| Compound | Space group | System | Functional | Remark | Result |
|---|---|---|---|---|---|
| ZrTiCu | P4/mmm | - | r²SCAN-L | - | formation energy per atom -0.09 eV/atom |
| Ca2ZrMnO6 | #225 | - | DFT-HSE06 | not the ground state | theoretical VBM–CBM gap 3.64 eV |
| MoIr3 | P63/mmc | - | DFT (LDA) | - | density of electronic states g(E) within roughly 0.4 eV on either side of the Fermi level 0.617 states/eV per atom |
| La2Pt4ZnAg3 | C222 | - | DFT-PBEsol | - | polycrystalline longitudinal elastic wave velocity v_l 3.585 km s⁻¹; S-wave velocity of the polycrystalline material 1.519 km s⁻¹; Debye temperature Θ_D from the average sound velocity 188.9 K |
| RbK4AuP2 | #166 | - | MS1 | doubtful | orientationally averaged effective hole mass (harmonic average) 1.125 m_e |
| SbGa3P4 | #156 | - | PET-OMat-S (machine-learned potential) | - | elastic tensor component C11 108.0 GPa; elastic tensor component C12 36.92 GPa; elastic tensor component C13 26.91 GPa; elastic tensor component C33 110.7 GPa; elastic tensor component C44 -23.15 GPa |
| LuCo2Ge2 | #139 | - | BLYP | - | density of electronic states g(E) within roughly 0.2 eV on either side of the Fermi level 0.770 states/eV per atom |
| BaAgSbSe3 | #11 | - | DFT-r2SCAN | - | average volume per atom 28.4 Å³/atom |
| CaCrMnP2 | #119 | +3% (100) biaxial strain, out-of-plane dimension fixed | vdW-DF2 | - | density of electronic states g(E) within roughly 0.2 eV on either side of the Fermi level 0.568 states/eV per atom; spin polarization near the Fermi level -25.07 %; largest atomic spin magnetic moment 1.755 μB |
| HfRh3B | Pm-3m | - | MS2 | - | formation energy per atom -0.72 eV/atom |
| SbI3Br2Cl6 | #2 | at 4.5 GPa | r²SCAN+D3(BJ) | - | maximum distance from Br to its first-shell neighbors 2.484 Å; volumetric change -21.00 % |
| LaPbO2Br | #107 | biaxial ε_∥ = +1%, (001) plane | DFT-HSE06 | - | theoretical lowest direct bandgap 4.098 eV |